The initial uptake of tricarbonyl(2,3-dimethylbutadiene)ruthenium with no inhibitor on bare TiN(100) surface relative to an amorphous Si3N4 surface with NH2 and NH densities of 4.3 and 4.3 nm⁻² (10 Pa precursor partial pressure) was studied in transition-state theory on r²SCAN+rVV10 (no better than guessing on published processes) (remark: this method missed its lab check on sticking probabilities; first steps on ideal surfaces, not a film's selectivity; one patch of a glass that a learned potential made; the slab has a lower form; this approach missed its lab check on selectivity; uptake on TiN(100) is rough), where its log10 of the uptake rate on TiN(100) over that on Si3N4 at 150 °C equals 17.0, its log10 of the uptake rate on TiN(100) over that on Si3N4 at 250 °C equals 14.6 and its log10 of the uptake rate on TiN(100) over that on Si3N4 at 350 °C equals 12.9.